DFT results

* ordered Zr0.5Ti0.5In (space group No. 123): r2SCAN average volume per atom 21 A^3/atom
* AgFeOSe (space group P4/nmm): r2SCAN O quadrupolar coupling constant C_Q (absolute value) 2.19 MHz, highest nuclear quadrupole resonance frequency of oxygen 0.656 MHz, EFG V_zz (Se) -5.21 ×10²¹ V/m², Se-site field-gradient asymmetry parameter 0.27
* Ca3Y3Sn4 (space group Amm2): r2SCAN enthalpy of formation -0.7 eV/atom
* NdMg3 (space group Fm-3m): r2SCAN density of states at the Fermi energy 0.45 per eV per atom
* Rh2MgGe2 (space group No. 139): r2SCAN density of states at the Fermi energy 0.34 per eV per atom
* PaRbN2 (space group No. 166): r2SCAN in-plane electron effective mass m*_ab 1.9 m_0, m_e* along c 1.2 m_0
* FrRb2Ag3As2 (space group R-3m): r2SCAN+rVV10 E_above_hull 0.0 meV per atom, density 5.96 g/cm3, formation enthalpy with spin-orbit coupling -0.428 eV/atom
* Al2MnI6Cl2 (space group No. 12): r2SCAN+U+rVV10 Al quadrupolar coupling constant C_Q (absolute value) 3.59 MHz, highest nuclear quadrupole resonance frequency of aluminum 1.01 MHz, EFG V_zz (Cl) 13.2 ×10²¹ V/m², Cl-site field-gradient asymmetry parameter 0.31, Cl quadrupolar coupling constant C_Q (absolute value) 26.2 MHz, highest nuclear quadrupole resonance frequency of chlorine 13.3 MHz
* SnRuMg (space group No. 129): r2SCAN wavelength of the dip in reflectivity 480 nm, reflectance R(λ_dip) 39 %
* Ga5InZn (space group No. 123): r2SCAN plasma energy 8.98 eV, rms Fermi velocity ⟨v_F²⟩^(1/2) 12.6 ×10⁵ m/s, ρ_0λ product 8.08 ×10⁻¹⁶ Ω m², minimum plasma frequency 8.31 eV, ħω_p (max) 9.29 eV, ρ_0λ along the best axis 7.65 ×10⁻¹⁶ Ω m²
* BeYb2Si3 (space group No. 69): r2SCAN ε′(633 nm) 6.5, imaginary part of the dielectric function at 633 nm 14
* HfTa4Ir5 (space group P4/mmm): r2SCAN ρλ figure of merit along the worst transport axis 9.37 ×10⁻¹⁶ Ω m²
* NaBiS2O8 (space group No. 11): r2SCAN number of 2p electrons per oxygen atom in filled states 4.9, O 2p-band center vs. VBM (occupied states) -2.80 eV
* AgPdSrSb2 (space group No. 129): r2SCAN Pd–Sb nearest-neighbor distance 2.64 Å, Ag–Sb nearest-neighbor distance 2.85 Å, Sr–Sb nearest-neighbor distance 3.53 Å
* Ru5Zr2HfSi2 (space group No. 127): r2SCAN EFG V_zz (Hf) -1.69 ×10²¹ V/m², Hf-site field-gradient asymmetry parameter 0.00, Hf quadrupolar coupling constant C_Q (absolute value) 138 MHz, highest nuclear quadrupole resonance frequency of hafnium 29.6 MHz, EFG V_zz (Zr) -3.55 ×10²¹ V/m², Zr-site field-gradient asymmetry parameter 0.05
* Al4Ni2YLa (space group No. 38): r2SCAN ρλ figure of merit along the worst transport axis 28.2 ×10⁻¹⁶ Ω m²